We ran r2SCAN on the (001) surface of HfZr4C4 (I4/m) (9.3 Å film) and found that its mean nearest-neighbour distance is 2.244 Å, its height difference between the highest and lowest nuclei in the film is 7.033 Å and its minimum interatomic distance is 2.219 Å.

We ran r2SCAN on LaAu₆(001) (C2/c) (8.9 Å thick film) and found that its mean nearest-neighbour distance is 2.797 Å, its height difference between the highest and lowest nuclei in the film is 7.218 Å and its minimum interatomic distance is 2.668 Å.

When BYNO(110) (Fm3̄m) (8.9 Å thick film) is calculated with r2SCAN, the mean nearest-neighbour distance is 2.153 Å, the height difference between the highest and lowest nuclei in the film is 8.520 Å and the minimum interatomic distance is 1.837 Å.

We ran r2SCAN on FeCu₂Al₄(101̄1) (R3̄m) (10.5 Å thick film) and found that its mean nearest-neighbour distance is 2.416 Å, its height difference between the highest and lowest nuclei in the film is 9.322 Å and its minimum interatomic distance is 2.375 Å.

When SrCo₂N₂(101) (I4/mcm) (12.1 Å thick film) is calculated with r2SCAN, the mean nearest-neighbour distance is 1.953 Å, the height difference between the highest and lowest nuclei in the film is 10.51 Å and the minimum interatomic distance is 1.671 Å.

We ran PBEsol on a slab cut parallel to the (010) plane of MgTiAu₄ (~9 Å slab cut parallel to {001} of the tetragonal parent structure, with Hg occupying the outermost Au sites) and found that its mean nearest-neighbour distance is 2.811 Å, its thickness d from the bottommost to the topmost atom is 7.699 Å and its distance from a substituted site to the nearest host atom in the film is 2.921 Å.

When the (10-11) surface of WN2 (P6422) (7.9 Å film) is calculated with r2SCAN, the mean nearest-neighbour distance is 1.769 Å, the height difference between the highest and lowest nuclei in the film is 7.005 Å and the minimum interatomic distance is 1.698 Å.

We ran r2SCAN on Sr₃In₄Al₂(010) (C2/m) (9.7 Å thick film) and found that its mean nearest-neighbour distance is 3.008 Å, its height difference between the highest and lowest nuclei in the film is 7.628 Å and its minimum interatomic distance is 2.744 Å.

When a slab cut parallel to the (110) plane of Ta₄Nb₄Mo (thickness ≈ 14 Å, indices referred to the ordered cell, Ti substituted for the outermost Nb) is calculated with PBEsol, the mean nearest-neighbour distance is 2.741 Å, the thickness d from the bottommost to the topmost atom is 11.40 Å and the distance from a substituted site to the nearest host atom in the film is 2.756 Å.

We ran PBEsol on a slab cut parallel to the (100) plane of Zr₂AlSi₂ (thickness ≈ 8 Å, indices referred to the ordered cell, Ga substituted for the outermost Al) and found that its mean nearest-neighbour distance is 2.584 Å, its thickness d from the bottommost to the topmost atom is 6.268 Å and its distance from a substituted site to the nearest host atom in the film is 2.612 Å.

When Sr₂Sb₂Te(101) (I4/mmm) (8.3 Å thick film) is calculated with r2SCAN, the mean nearest-neighbour distance is 3.127 Å, the height difference between the highest and lowest nuclei in the film is 6.721 Å and the minimum interatomic distance is 2.938 Å.

We ran r2SCAN on the (11-20) surface of PdAu2 (R-3m) (7.1 Å film) and found that its mean nearest-neighbour distance is 2.745 Å, its height difference between the highest and lowest nuclei in the film is 5.666 Å and its minimum interatomic distance is 2.670 Å.

We ran r2SCAN on ScHfAg(010) (Pnma) (9.5 Å thick film) and found that its mean nearest-neighbour distance is 2.919 Å, its height difference between the highest and lowest nuclei in the film is 8.055 Å and its minimum interatomic distance is 2.833 Å.

We ran r2SCAN on Sr₂MgZn(110) (P4/mmm) (13.7 Å thick film) and found that its mean nearest-neighbour distance is 3.346 Å, its height difference between the highest and lowest nuclei in the film is 11.25 Å and its minimum interatomic distance is 3.201 Å.

We ran r2SCAN on YScPd(001) (Pnma) (12.5 Å thick film) and found that its mean nearest-neighbour distance is 2.688 Å, its height difference between the highest and lowest nuclei in the film is 11.29 Å and its minimum interatomic distance is 2.615 Å.

When a slab cut parallel to the (110) plane of PdCuZnAl (ca. 11 Å thick, outermost aluminum exchanged for tin) is calculated with PBEsol, the mean nearest-neighbour distance is 2.537 Å, the thickness d from the bottommost to the topmost atom is 9.283 Å and the distance from a substituted site to the nearest host atom in the film is 2.662 Å.

We ran r2SCAN on MoPd₅(010) (Cmmm) (11.6 Å thick film) and found that its mean nearest-neighbour distance is 2.689 Å, its height difference between the highest and lowest nuclei in the film is 9.522 Å and its minimum interatomic distance is 2.678 Å.

When silver gallium telluride(112̄0) (R3m) (11.1 Å thick film) is calculated with r2SCAN, the mean nearest-neighbour distance is 2.617 Å, the height difference between the highest and lowest nuclei in the film is 10.23 Å and the minimum interatomic distance is 2.508 Å.

When Rb₄Hg₂O(110) (C2/m) (4.1 Å thick film) is calculated with r2SCAN, the mean nearest-neighbour distance is 2.697 Å, the height difference between the highest and lowest nuclei in the film is 2.586 Å and the minimum interatomic distance is 2.589 Å.

When CaMg₂Cu₄(100) (I4/mcm) (7.7 Å thick film) is calculated with r2SCAN, the mean nearest-neighbour distance is 2.570 Å, the height difference between the highest and lowest nuclei in the film is 6.543 Å and the minimum interatomic distance is 2.442 Å.

When the (10-10) surface of MoNi5 (P-62m) (11.3 Å film) is calculated with r2SCAN, the mean nearest-neighbour distance is 2.442 Å, the height difference between the highest and lowest nuclei in the film is 9.999 Å and the minimum interatomic distance is 2.392 Å.

We ran PBEsol on dicobalt nitride(112̄0) (P3̄1m) (4.6 Å thick film) and found that its mean nearest-neighbour distance is 1.801 Å, its height difference between the highest and lowest nuclei in the film is 3.402 Å and its minimum interatomic distance is 1.758 Å.

When La₄YSn₃(100) (I4/mcm) (12.4 Å thick film) is calculated with r2SCAN, the mean nearest-neighbour distance is 3.209 Å, the height difference between the highest and lowest nuclei in the film is 11.39 Å and the minimum interatomic distance is 3.112 Å.

We ran r2SCAN on ScNb₂B₆(101̄0) (P6/mmm) (4.6 Å thick film) and found that its mean nearest-neighbour distance is 1.983 Å, its height difference between the highest and lowest nuclei in the film is 3.050 Å and its minimum interatomic distance is 1.753 Å.